DFT results

PET-OMat-S (machine-learned potential) run on GaBN2 (space group No. 160), under 5 GPa pressure finished: lowest optical phonon frequency at Γ (imaginary shown as negative) = 261.6 cm⁻¹
GGA-PBE run on Ga2AlAs2Sb (space group No. 119), +0.5% (001) biaxial strain finished: lowest optical phonon frequency at Γ (imaginary shown as negative) = 58.34 cm⁻¹
GGA-PBEsol run on trigonal Te (space group No. 152), ε_[1-100] = -1.2%, uniaxial finished: lowest optical phonon frequency at Γ (imaginary shown as negative) = 79.30 cm⁻¹
PET-MAD-S 1.6 (machine-learned potential) run on Ba2InSbO6 (space group No. 123) finished: lowest optical phonon frequency at Γ (imaginary shown as negative) = 86.68 cm⁻¹